Computed values

| Compound | Space group | Theory | Remark | Energy of mixing from CdSnAs2 and CdGeAs2 in the I-42d structure [meV/atom] |
|---|---|---|---|---|
| monoclinic Cd2SnGeAs4 | C2, no. 5 | optB86b-vdW | doubtful: it includes the strain energy of another functional's geometry | 2.624 |
| monoclinic Cd4SnGe3As8 | C2, no. 5 | optB86b-vdW | doubtful: it includes the strain energy of another functional's geometry | 3.712 |